clean (001) face of HfO₂ in the monoclinic phase, C atom (bonded to 3 H and Al; one of 2 alike) of intact adsorbed AlMe2(OiPr), surface concentration Γ = 0.95 nm⁻² by PBEsol ΔSCF on r²SCAN+rVV10 geometries (remark: not checked against measurements; the surface is metastable, as it has a lower form; at best metastable, as a reacted form is lower; a bond of the surface opens) -> ΔEB(C 1s) relative to gaseous Me2AlOiPr (reference C bound to 3 H and Al) -1.07 eV